atomic O adsorbed on bare RuO2(110), coverage 0.85 per nm² / rev-vdW-DF2 (remark: may include a change of the slab's magnetic state) / d_min(O_ads-Ru_surf) 1.71 angstrom
O(ads) on H-precovered Ru(0001) (fcc-site H, θ_H = 1 ML), adsorbate density 0.99 nm^-2 / rev-vdW-DF2 (remark: at best metastable, as a reacted form is lower in r2SCAN+rVV10; a bond of the surface opens) / d_min(O_ads-Ru_surf) 1.99 angstrom
H2O2/RuAl(110), clean surface, 1.00 intact molecules per nm² / rev-vdW-DF2 (remark: at best metastable, as a reacted form is lower in r2SCAN+rVV10) / d_min(O_ads-Ru_surf) 2.21 angstrom